DFT results

| formula | symmetry | theory | atomic volume [Å3/atom] |
|---|---|---|---|
| ordered Cd2Sb3I0.5Cl0.5 | C2 | vdW-DF-cx | 31.3 |